Simulation summary

Task: estimate the r²SCAN-D4/SMD//B3LYP-D4 with no outer waters and a literature proton hydration energy result for the aqueous equilibrium [Ti(C6H5O2)(OH)(H2O)4]²⁺ ⇌ [Ti(C6H4O2)(OH)(H2O)4]⁺ + H⁺ (ligand, in any protonation state: catecholate) (remark: the same calculation in ωB97M-V/SMD missed its lab check; the method's mean absolute error on like measurements is 4.0 log units).
Answer: acid dissociation exponent at 25 °C -4.9

Task: estimate the r²SCAN-D4/SMD//B3LYP-D4 with no outer waters and a literature proton hydration energy result for the aqueous equilibrium [Ca(C3H3O4)(H2O)6]⁺ + H2O ⇌ [Ca(C3H2O4)(H2O)7] + H⁺ (ligand, in any protonation state: malonate) (remark: the same calculation in ωB97M-V/SMD missed its lab check; the method's mean absolute error on like measurements is 4.0 log units).
Answer: acid dissociation exponent at 25 °C 7.3